Simulation summary

Q: What does mBEEF give for the (110) surface of Y3PdCu2 in P4/mmm (7.3 Å film) (remark: doubtful: it includes the strain energy of another functional's geometry)?
A: The surface energy is 1.09 J m⁻².

Q: What does HSE06 give for a Hg-on-Cu substitution (Hg_Cu) in stannite-type ZnCu2GeTe4 (substituted fraction x = 1/8)?
A: The computed energy of the lowest unoccupied state relative to the highest occupied state is 0.000 eV.

Q: What does vdW-DF3-opt2 give for ZnCa5O6 in #12?
A: The average electron effective mass is 0.40 m₀.

Q: What does r2SCAN give for a neutral Pd vacancy (V_Pd) (11-fold site) in Pd5CoAs in #123 (supercell of 28 atoms)?
A: The density of states within about 0.4 eV of the Fermi energy is 0.426 states/eV per atom, the net spin magnetization integrated over the cell is 0.041 μB and the maximum spin magnetic moment on a single atom is 2.485 μB.